Crystal & Case & Theory & Remark & Result \\
\hline
amorphous In-Ga oxide (In:Ga = 3:1) & O atom (bonded to 4 In; 2.99 Å from the defect) at an O vacancy (charge 0; the missing O was bonded to 3 In; nearest metals In at 1.7 Å, In at 2.0 Å, In at 2.1 Å, In at 3.7 Å and In at 3.7 Å) & HSE06 on r²SCAN geometries & such values missed their lab check; a learned potential made the glass; the structure isn't a minimum in HSE06; it may ionize in a larger cell & quadrupole coupling C_Q of ¹⁷O 3.27 MHz \\
amorphous phase of InGaZnO$_{4}$ (270 K/ps quench) & O atom (bonded to 2 In and 1 Ga; 2.82 Å from the defect) at an O vacancy holding one H (charge -1; as H on metal; the missing O was bonded to 2 In, 1 Ga and 1 Zn; nearest metals Ga at 1.8 Å, Zn at 1.9 Å, In at 2.3 Å, In at 3.5 Å and In at 3.6 Å) & HSE06 on r²SCAN geometries & such values missed their lab check; a learned potential made the glass; metals trap two of the electrons, and in HSE06 such forms are almost never as stable as charge +1; includes a lasting rearrangement of the glass & quadrupole coupling C_Q of ¹⁷O 5.88 MHz \\
amorphous In-Ga-Zn oxide (In:Ga:Zn = 5:1:6) & O atom (bonded to 3 In and 1 Zn; 2.99 Å from the defect) at interstitial H (charge +1; as a hydroxyl; nearest metals Zn at 2.5 Å, In at 2.5 Å, Ga at 2.6 Å, Zn at 2.7 Å and Zn at 3.0 Å) & HSE06 on r²SCAN geometries & such values missed their lab check; a learned potential made the glass; includes a lasting rearrangement of the glass & quadrupole coupling C_Q of ¹⁷O -2.38 MHz \\
amorphous InGaZnO_x (In/Ga/Zn molar ratio 2/2/1) & O atom (bonded to 2 In and 1 Ga at 1.82 to 2.18 Å), quenched structure 1, no defects & LAK on r²SCAN geometries & such values missed their lab check; a learned potential made the glass & quadrupole coupling C_Q of ¹⁷O 5.69 MHz \\
amorphous InGaZnO_x (In/Ga/Zn molar ratio 1/4/1) & O atom (bonded to 1 In, 2 Ga and 1 Zn at 1.94 to 2.28 Å), quenched structure 2, no defects & DFT-r2SCAN & such values missed their lab check; a learned potential made the glass & quadrupole coupling C_Q of ¹⁷O 2.17 MHz; field-gradient asymmetry η 0.08 \\
a-Ga$_{2}$O$_{3}$ & O atom (bonded to 4 Ga; 3.06 Å from the defect) at interstitial H (charge -1; as H on metal; nearest metals Ga at 1.6 Å, Ga at 2.1 Å, Ga at 2.8 Å, Ga at 2.8 Å and Ga at 3.5 Å) & LAK on r²SCAN geometries & such values missed their lab check; a learned potential made the glass; usually not the lowest form at this charge & quadrupole coupling C_Q of ¹⁷O 2.15 MHz \\
amorphous In-Ga-Zn oxide (In:Ga:Zn = 3:1:2) & O atom (bonded to 2 In and 2 Zn; 3.76 Å from the defect) at interstitial H (charge +1; as a hydroxyl; nearest metals In at 2.6 Å, In at 2.7 Å, In at 2.7 Å, Zn at 2.9 Å and Ga at 3.0 Å) & DFT-r2SCAN & such values missed their lab check; a learned potential made the glass; the structure isn't a minimum in HSE06 & quadrupole coupling C_Q of ¹⁷O 2.43 MHz; field-gradient asymmetry η 0.57 \\
amorphous In-Ga-Zn oxide (In:Ga:Zn = 4:1:1) & O atom (bonded to 2 In and 1 Ga; 3.66 Å from the defect) at an O vacancy (charge 0; the missing O was bonded to 3 In and 1 Ga; nearest metals Ga at 1.5 Å, In at 1.8 Å, In at 2.3 Å, In at 2.8 Å and In at 3.8 Å) & DFT-r2SCAN & such values missed their lab check; a learned potential made the glass & quadrupole coupling C_Q of ¹⁷O 4.81 MHz; field-gradient asymmetry η 0.47 \\
amorphous In-Ga-Zn oxide (In:Ga:Zn = 1:2:1) & O atom (bonded to 1 In, 2 Ga and 1 Zn; 3.33 Å from the defect) at an O vacancy (charge 0; the missing O was bonded to 1 In and 2 Ga; nearest metals In at 1.6 Å, Ga at 1.7 Å, Ga at 2.9 Å, In at 3.1 Å and Zn at 3.4 Å) & HSE06 on r²SCAN geometries & such values missed their lab check; a learned potential made the glass; includes a lasting rearrangement of the glass & quadrupole coupling C_Q of ¹⁷O -1.77 MHz \\
amorphous InGaZnO_x (In/Ga/Zn molar ratio 2/1/1) & O atom (bonded to 1 In, 1 Ga and 1 Zn at 1.86 to 2.14 Å), quenched structure 6, no defects & HSE06 on r²SCAN geometries & such values missed their lab check; a learned potential made the glass; the sign means little, as η is near 1 & quadrupole coupling C_Q of ¹⁷O 4.98 MHz \\
amorphous InGaZnO_x (In/Ga/Zn molar ratio 4/2/3) & O atom (bonded to 1 In, 1 Ga and 2 Zn; 3.83 Å from the defect) at interstitial H (charge +1; as a hydroxyl; nearest metals Zn at 2.4 Å, In at 2.5 Å, Zn at 2.5 Å, In at 2.6 Å and In at 2.6 Å) & HSE06 on r²SCAN geometries & such values missed their lab check; a learned potential made the glass; the sign means little, as η is near 1 & quadrupole coupling C_Q of ¹⁷O -2.17 MHz \\
a-Ga-Zn-O (cation ratio Ga:Zn = 1:2) & O atom (bonded to 1 Ga and 2 Zn; 2.86 Å from the defect) at an O vacancy holding one H (charge -1; as H on metal; the missing O was bonded to 2 Ga and 1 Zn; nearest metals Ga at 1.6 Å, Ga at 1.7 Å, Zn at 2.1 Å, Zn at 2.6 Å and Zn at 3.5 Å) & DFT-r2SCAN & such values missed their lab check; a learned potential made the glass; metals trap two of the electrons, and in HSE06 such forms are almost never as stable as charge +1 & quadrupole coupling C_Q of ¹⁷O 5.14 MHz; field-gradient asymmetry η 0.55 \\